Calculated properties

We ran GGA-PBEsol on anti-site disordering in hexagonal Pd2Si (#189) (degree of long-range order η = 0.76, 1 for perfect order, 0 for a random alloy) (remark: the lattice partly rebuilt itself on relaxing; a cell changed shape, which a film might not allow; not fully relaxed) and found that its typical distance from Si to the nearest Si is 2.90 Å, its typical distance from Si to the nearest Pd is 2.37 Å and its typical distance from Pd to the nearest Pd is 2.75 Å.
When Rh lattice sites left vacant at random in orthorhombic Rh2Si (#62) (6.2 defects per 100 lattice sites, i.e. 9% of the Rh sublattice) is calculated with GGA-PBEsol (remark: the perfect host distorts too), the typical distance from Si to the nearest Si is 3.33 Å, the typical distance from Si to the nearest Rh is 2.37 Å and the typical distance from Rh to the nearest Rh is 2.73 Å.
When Cu65Si35 as a non-crystalline solid (rapidly cooled from the liquid state) is calculated with GGA-PBEsol (remark: a learned potential made the glass), the typical distance from Si to the nearest Si is 2.50 Å, the typical distance from Si to the nearest Cu is 2.36 Å and the typical distance from Cu to the nearest Cu is 2.47 Å.
We ran GGA-PBEsol on randomly placed Pt atoms on Si sites in PtSi (Pnma) (12.0 per 100 lattice sites, or 24% of the Si sites) (remark: the perfect host distorts too; the lattice partly rebuilt itself on relaxing; a cell changed shape, which a film might not allow) and found that its typical distance from Si to the nearest Si is 2.80 Å, its typical distance from Si to the nearest Pt is 2.38 Å and its typical distance from Pt to the nearest Pt is 2.71 Å.
When amorphous Ir80Si20 (melt-quenched) is calculated with GGA-PBEsol (remark: a learned potential made the glass), the typical distance from Si to the nearest Si is 3.30 Å, the typical distance from Si to the nearest Ir is 2.36 Å and the typical distance from Ir to the nearest Ir is 2.62 Å.
We ran GGA-PBEsol on random substitution of silicon by iridium in orthorhombic IrSi (#62) (3.0 defects per 100 lattice sites, i.e. 6% of the Si sublattice) (remark: a cell changed shape, which a film might not allow) and found that its typical distance from Si to the nearest Si is 2.71 Å, its typical distance from Si to the nearest Ir is 2.39 Å and its typical distance from Ir to the nearest Ir is 2.78 Å.